First-principles data

DFT-r2SCAN run on In2O3 (Ia-3) with Si on 3.12% of the In sites (9.5×10²⁰ cm⁻³), periodic array of neutral dopants, site beside 6 O, at the undoped r2SCAN lattice, site symmetry -3, no spin-orbit coupling (remark: not checked against measurements; another form is close in energy, and other methods may prefer it) finished: εF − εc for the undoped host with a jellium background at matched electron concentration = 1.212 eV
rev-vdW-DF2 run on dissociation of adsorbed AlH(CH3)Cl into adsorbed AlH(CH3) and Cl on the Al/Rh-terminated RhAl(110) surface finished: breaking Al-Cl bond distance at the TS = 2.83 angstrom, imaginary frequency of the transition state (magnitude, rigid slab) = 69 cm^-1, net Bader charge of the adsorbate at the transition state = 0.23 e, ZPE(TS) − ZPE(reactant state) = -0.02 eV
HSE06-D3(BJ) on r2SCAN+rVV10 geometries run on one fluorine atom on suspended graphene containing a single carbon vacancy (remark: r2SCAN+rVV10 missed the one such barrier measured; only between two bound sites, not for getting free; partly strain, at r2SCAN+rVV10's lattice constant) finished: activation barrier for migration from the landing site through the 2D layer = 2.74 eV
r2SCAN on r2SCAN+rVV10 geometries run on amorphous Al2O3 with 7.2 OH per nm², surface O atom (bonded to Al, and to Mo of the adsorbate; 2.1 Å below the adsorbate-free surface's top heavy atom) beside intact adsorbed MoF6, coverage 0.90 per nm² (remark: one small patch, and a learned potential made the glass; the surface is metastable, as it has a lower form; includes a rearrangement of the slab; at best metastable, as a reacted form is lower; a bond of the surface opens) finished: ground-state q_Bader(O) = -1.18 e, Bader charge on O in the core-hole state, including the charge of the hole = -0.76 e